Computed values

Compound & Space group & System & experimental value & Theory & Result \\
\hline
Ca$_4$Mg$_3$H$_{14}$ & P$\bar{6}$2m, #189 & - & - & DFT (r2SCAN) & shear modulus 35 GPa; elastic modulus 85 GPa \\
W$_3$Re$_5$C$_8$ & P$\bar{6}$m2, #187 & - & - & DFT (r2SCAN) & magnetic moment 0.0 μB/atom \\
LiAg$_2$F$_6$ & C2/c, #15 & - & - & HSEsol & magnetic moment 0.0 μB/atom \\
cubic scandium(III) nitride & - & - & - & AMSET (on r2SCAN's bands) & μ$_e$ in the photovoltaic cell 893.1 cm²/(V s); hole mobility in the cell 405.8 cm²/(V s) \\
MnCo$_3$Ga$_4$ & I4/mmm, #139 & double counting: fixed, bands: pbesol, kelvin: 600 & - & PBEsol+DMFT at 600 K with a fixed double counting, paramagnetic & DMFT spectral gap in the paramagnetic state 0.0 eV; m*/m$_{band}$ (DMFT) 2.24; γ$_{DMFT}$ per f.u. 44.4 mJ/(mol K²); long-time local moment from DMFT 1.50 μ_B; DMFT instantaneous local magnetic moment 2.39 μ_B \\
ZnSc$_2$GaZrN$_5$ & P3m1, #156 & - & - & DFT (r2SCAN) & magnetic moment 0.0 μB/atom \\
SrGa$_2$Sn$_3$ & Pmc2$_1$, #26 & - & - & PET-MAD, harmonic, on a structure that the potential relaxed and DFT didn't & lowest Γ-point optical phonon frequency from a machine-learned potential (negative if imaginary) 39 1/cm; highest Γ-point phonon frequency without LO-TO splitting (machine-learning potential) 218 1/cm; lowest cell-doubling zone-boundary phonon frequency (MLIP, imaginary modes shown as negative) 23 1/cm; most negative phonon frequency (MLIP, 0 if no imaginary modes) 0 1/cm; phonon ω$_{max}$ (MLIP) 218 1/cm; average phonon frequency from a machine-learning interatomic potential 124 1/cm \\
Bi$_3$ScO$_6$ & R$\bar{3}$, #148 & - & - & DFT (r2SCAN) & crystallographic density D$_x$ 7.95 g/cc; energy above the convex hull of competing phases 59 meV atom⁻¹; E$_{coh}$ per atom 4.66 eV atom⁻¹ \\
La$_2$FeS$_4$ & P$\bar{1}$, #2 & - & La2FeS4 (monoclinic superstructure): density 4.98 g/cm³ (X-ray density, X-ray diffraction) & HSE06+D3 & calculated direct band gap 2.26 eV; crystallographic density D$_x$ 4.66 g/cc \\
Sr$_2$MoO$_5$ & P2$_1$2$_1$2$_1$, #19 & - & - & DFT (r2SCAN) & enthalpy of formation -2.8 eV atom⁻¹ \\
ScInSe$_3$ & P3m1, #156 & - & - & r2SCAN+rVV10 & atomic volume 27 Å³ per atom \\
Cr2Ge & I4/mcm & - & - & DFT (r2SCAN) & crystallographic density D$_x$ 6.40 g/cc; energy above the convex hull of competing phases 104 meV atom⁻¹; E$_{coh}$ per atom 3.52 eV atom⁻¹; DOS at the Fermi level 0.65 per eV per atom \\